1. chalcopyrite AgInS2: DFT-r2SCAN hole eff. mass (directional harmonic avg.) 0.357 mₑ
2. MnPd4Ni3 (I4/mmm, #139): PET-OMat-S (machine-learned potential) heat of formation -0.1 eV/atom
3. rhombohedral Bi (R-3m): DFT-PBEsol calculated band gap E_g 0.0 eV [experiment: smallest direct gap 0.01 eV (0 K, L-point gap of a semimetal, indirect band overlap)]
4. ordered AlSe0.5S0.5 (Cmmm, #65), superlattice with a 3 + 3 repeat: DFT-HSE06 calculated band gap E_g 1.0 eV